Calculated properties

Formula & Symmetry & Case & Functional & Remark & Result \\
\hline
amorphous InGaZnO4 generated with a cooling rate of 3 K/ps & - & O atom (bonded to 1 In and 2 Zn; to 2 In and 2 Zn without the defect; 2.57 Å from the defect) at an O vacancy (charge +2; the missing O was bonded to 2 In and 1 Ga; nearest metals In at 2.5 Å, In at 2.6 Å, Ga at 2.6 Å, Ga at 3.2 Å and Zn at 3.2 Å) & LAK on r2SCAN geometries & such values missed their lab check; a learned potential made the glass & ¹⁷O quadrupole coupling constant (C_Q) 3.73 MHz \\
dissociation of adsorbed MoOI3 into MoI3* and O* on Si-terminated t-MoSi2(112) (tetragonal) & - & - & optB88-vdW//rev-vdW-DF2 & the same calculation in rev-vdW-DF2 missed its lab check; the saddle has no imaginary mode on a rigid slab; further bonds break past the saddle & forward barrier Ea,fwd, referenced to the adsorbed reactant 0.09 eV \\
wz-CoO(0001) with 5.7 bridging OH nm⁻², as a model of the native oxide on cobalt & - & reaction C5H7O2* + H* → Hacac at a full inhibitor layer of acetylacetone (enol) (bound by Hacac + OH* → C5H7O2* + H2O; 2.8 per nm²), slab cell with a surface area of 1.40 nm² & r2SCAN+rVV10 & this method missed its lab check on layers' densities and losses & activation energy 1.91 eV; reaction energy to the adsorbed products 1.57 eV; energy change of reaction, with the gaseous product released from the surface 2.94 eV; gaseous product desorption energy 1.37 eV \\
monoclinic hafnium oxide & P21/c & yttrium replacing hafnium, charge +1, spin 1, about C1 symmetry, nucleus: O with 2 Hf at 2.14 to 2.17 Å and 1 Y at 2.36 Å, with the most spin & DD-PBE0 on HSE06 geometries & a lower, rearranged state exists & isotropic hyperfine interaction with the oxygen-17 nucleus -20.7 MHz; ¹⁷O dipolar hyperfine coupling T (A∥ = a_iso + 2T) -59.1 MHz; CQ(¹⁷O) -14.2 MHz; integrated spin magnetization in the atom's Voronoi volume 0.794 electrons \\
wurtzite Al0.83Sc0.17N alloyed with Ga at 33.3% of the cation sites & - & zero external stress, single Al24Ga16Sc8N48 SQS cell, lowest-lying free (unconstrained) switching path found, 48-f.u. cell & HSE06 on r2SCAN+rVV10 geometries & not checked against measurements & switching barrier Eb 88.4 meV per formula unit \\
the gas-phase reaction Cd(OiPr)2 → Cd(OiPr) + OiPr & - & - & a collision-limit estimate on ωB97M-V//PBE0-D3(BJ) & not checked against measurements & log10 of the upper limit to the high-pressure-limit rate constant (s⁻¹) at 200 °C -12.6; log10 of the upper limit to the high-pressure-limit rate constant (s⁻¹) at 300 °C -6.9; log10 of the upper limit to the high-pressure-limit rate constant (s⁻¹) at 400 °C -2.9 \\
O interstitial in an amorphous In-Ga mixed oxide (In:Ga = 1:2 by moles of metal) & - & at a site where it rests at charge 0 as a peroxide ion, with O bonded to Ga at 1.95 Å, In at 2.31 Å, In at 2.54 Å, and O bonded to In at 2.19 Å, In at 2.22 Å, In at 2.49 Å & HISS & a learned potential made the glass; not checked against measurements, and a related check on crystals missed; a single hole may be bound too weakly; one site in one model & (0/-) thermodynamic transition level below the conduction band edge 1.74 eV; (-/2-) thermodynamic transition level below the conduction band edge 1.94 eV; (0/-) thermodynamic transition level above the valence band edge 2.14 eV; (-/2-) thermodynamic transition level above the valence band edge 1.94 eV \\
reaction between RhCl3 and SiCl3 adsorbates giving surface-bound RhCl2 and SiCl4 on the Si-terminated (011) face of MnP-structured RhSi (axes chosen so that b < a < c) & - & - & r2SCAN+rVV10//rev-vdW-DF2 & this method puts whole depositions too far uphill & reaction energy E_rxn, non-interacting separate adsorbates 0.54 eV \\
amorphous In-Zn oxide (In:Zn = 1:1) & - & O atom (bonded to 2 In and 1 Zn at 1.93 to 2.10 Å), defect-free, quenched sample 4 & LAK on r2SCAN geometries & such values missed their lab check; a learned potential made the glass & ¹⁷O quadrupole coupling constant (C_Q) 4.47 MHz \\
single Cu adatom at a B-type step on Cu(111) with 50% Mg in the edge row, at every other site & - & - & DFT-PBEsol & the same calculation in r2SCAN+rVV10 missed its lab check on barriers; the adatom is metastable, as it's lower once it enters or rearranges the surface; the added element's arrangement is assumed & upper-terrace diffusion barrier (hopping) 0.080 eV; diffusion barrier for hopping along the lower step edge 0.452 eV; activation energy for hopping down over the step edge, starting at the upper edge 0.694 eV; saddle-point energy for hopping down the step relative to the terrace-diffusion saddle point 0.432 eV; step-descent barrier by exchange, from the upper step edge 0.167 eV; additional step-edge barrier for exchange descent, taken as descent saddle energy minus terrace saddle energy -0.095 eV \\
bare TiN(100) & - & C atom (bonded to 2 H and C, and to Ti of the surface; one of 2 alike) of intact adsorbed C2H4, coverage 0.86 per nm² & RPBE ΔSCF on r2SCAN+rVV10 geometries & not checked against measurements & ΔBE(C 1s) vs. C bonded to 2 H and C in C2H4(g) after adding Φ of the adsorbate-free surface -3.59 eV \\
polar orthorhombic HfO2 whose cation sites are 3.12% La and 3.12% Gd, with 1.56% of the O sites vacant to compensate & - & 0 GPa, Hf30LaGdO63 quasirandom supercell, single configuration, single domain, 1-axis on the long axis, 3-axis on the polarization vector as defined from cubic fluorite & DFT (r2SCAN) & not checked against measurements & d33 piezoelectric coefficient -2.0 pm/V; d31 piezoelectric coefficient -3.2 pm/V; d32 piezoelectric coefficient -2.4 pm/V; d15 piezoelectric coefficient -3.4 pm/V; d24 piezoelectric coefficient 6.3 pm/V; effective piezoelectric coefficient d33,f of a clamped film along c -3.66 pm/V \\
AlN(10-10), with one NH2 on each top Al and one H on each top N & - & 0.93 nm² cell & r2SCAN+rVV10 & - & vacuum-referenced VBM of the slab's upper half -5.29 eV; conduction band minimum of the slab's upper half relative to vacuum -1.14 eV \\
CCC(CH2)CO/Ru(10-15) & - & - & rev-vdW-DF2 & - & shortest C-Ru distance (adsorbate C, surface Ru) 2.04 Å; shortest O-Ru distance (adsorbate O, surface Ru) 2.08 Å; largest C-C bond length inside the adsorbate 1.49 Å; maximum C-H bond length within the adsorbate 1.10 Å; d(C–O) in the adsorbate 1.29 Å \\
step in which adsorbed MoO2(CH3)Cl and adsorbed H react to give adsorbed MoO2Cl and adsorbed CH4 on Mo(111) & - & - & harmonic transition-state theory on r2SCAN+rVV10//rev-vdW-DF2 & the same calculation in rev-vdW-DF2 missed its lab check on barriers & log₁₀(k1/s⁻¹), forward step, per site with θ = 1 for each adsorbed reactant, T = 200 °C 2.5; log₁₀(k1/s⁻¹), forward step, per site with θ = 1 for each adsorbed reactant, T = 300 °C 4.5; log₁₀(k1/s⁻¹), forward step, per site with θ = 1 for each adsorbed reactant, T = 400 °C 5.9; log₁₀(k_−1/s⁻¹), reverse step, per site with θ = 1 for each reacting adsorbate, T = 300 °C 4.3 \\
wurtzite GaN alloyed with B at 4.17% of the cation sites & - & (0001) film, +3% biaxial strain, Ga46B2N48 SQS cell, homogeneous polarization switching via the h-BN-like structure & DFT (LDA) & - & spontaneous polarization Ps (half the switched charge along c) 127.9 μC/cm² \\